Computed values

compound; case; theory; mean bond distance of Lu to its bonded neighbours [angstrom]
polar Pca2₁ ZrO₂ containing Lu on 6.25% of cation sites together with compensating O-site vacancies on 1.56% of O sites; (111) film, +2% biaxial strain, one Zr₃₀Lu₂O₆₃ SQS; r2SCAN+rVV10; 2.232